Relaxed structures from a DFT study of the reaction Rh(hfac)(CO)2* → Rh(CF3C(O)CC(CF3)O)(CO)2* + H* on Rh(111) precovered with 7.6 O per nm²

They can include metastable forms and reference structures, such as a clean host or a free molecule. Learned potentials proposed many of the starting structures, and made any amorphous part.

A slab (O12Rh100), relaxed in rev-vdW-DF2 with the first 50 atoms held:
112
Lattice="13.4753 0 0 -6.7377 11.67 0 0 0 25" pbc="T T F"
Rh 0 1.556 6
Rh 2.695 1.556 6
Rh 5.39 1.556 6
Rh 8.085 1.556 6
Rh 10.78 1.556 6
Rh -1.347 3.89 6
Rh 1.348 3.89 6
Rh 4.043 3.89 6
Rh 6.738 3.89 6
Rh 9.433 3.89 6
Rh -2.695 6.224 6
Rh 0 6.224 6
Rh 2.695 6.224 6
Rh 5.39 6.224 6
Rh 8.085 6.224 6
Rh -4.043 8.558 6
Rh -1.347 8.558 6
Rh 1.348 8.558 6
Rh 4.043 8.558 6
Rh 6.738 8.558 6
Rh -5.39 10.892 6
Rh -2.695 10.892 6
Rh 0 10.892 6
Rh 2.695 10.892 6
Rh 5.39 10.892 6
Rh 1.348 0.778 8.2
Rh 4.043 0.778 8.2
Rh 6.738 0.778 8.2
Rh 9.433 0.778 8.2
Rh 12.128 0.778 8.2
Rh 0 3.112 8.2
Rh 2.695 3.112 8.2
Rh 5.39 3.112 8.2
Rh 8.085 3.112 8.2
Rh 10.78 3.112 8.2
Rh -1.347 5.446 8.2
Rh 1.348 5.446 8.2
Rh 4.043 5.446 8.2
Rh 6.738 5.446 8.2
Rh 9.433 5.446 8.2
Rh -2.695 7.78 8.2
Rh 0 7.78 8.2
Rh 2.695 7.78 8.2
Rh 5.39 7.78 8.2
Rh 8.085 7.78 8.2
Rh -4.043 10.114 8.2
Rh -1.347 10.114 8.2
Rh 1.348 10.114 8.2
Rh 4.043 10.114 8.2
Rh 6.738 10.114 8.2
Rh 1.349 2.338 10.338
Rh 9.429 2.331 10.347
Rh 2.697 4.66 10.344
Rh 8.084 4.676 10.34
Rh -1.356 6.994 10.345
Rh -2.702 9.335 10.337
Rh 5.394 9.335 10.348
Rh 2.68 0.016 10.39
Rh 5.381 0 10.368
Rh 8.098 0.003 10.378
Rh 4.043 2.337 10.365
Rh 6.735 2.335 10.398
Rh 12.12 2.327 10.37
Rh 0.002 4.657 10.368
Rh 5.38 4.663 10.415
Rh 10.764 4.671 10.371
Rh 1.35 6.998 10.352
Rh 4.046 6.998 10.39
Rh 6.741 7.009 10.375
Rh 9.417 7.013 10.37
Rh 0.005 9.347 10.352
Rh 2.707 9.341 10.381
Rh 8.079 9.327 10.382
Rh -6.735 11.666 10.403
Rh 4.059 11.666 10.359
Rh -0.025 1.593 12.538
Rh -1.397 3.906 12.52
Rh -0.046 6.237 12.521
Rh 2.638 6.234 12.544
Rh 1.311 8.539 12.513
Rh -1.279 8.551 12.502
Rh -2.692 10.841 12.539
Rh 5.353 1.542 12.618
Rh 10.848 1.569 12.582
Rh 9.472 3.881 12.559
Rh -2.644 6.203 12.585
Rh 5.386 6.209 12.621
Rh -0.037 10.821 12.565
Rh -5.339 10.894 12.65
Rh 2.666 10.868 12.645
Rh 2.653 1.551 12.692
Rh 1.26 3.937 12.728
Rh 4.034 3.901 12.688
Rh 6.757 3.921 12.654
Rh 8.139 6.275 12.701
Rh -3.981 8.528 12.705
Rh 3.962 8.522 12.666
Rh 6.737 8.57 12.716
Rh 5.405 10.925 12.692
Rh 8.07 1.534 12.771
O 9.57 0.801 13.845
O 6.626 0.609 13.863
O 1.181 2.283 13.889
O 4.06 2.304 13.889
O 8.18 3.205 13.853
O 2.664 4.83 13.873
O 6.736 5.467 13.871
O -3.882 6.93 13.909
O 5.314 7.731 13.857
O -3.918 10.148 13.89
O 3.989 10.093 13.861
O 6.777 10.186 13.882
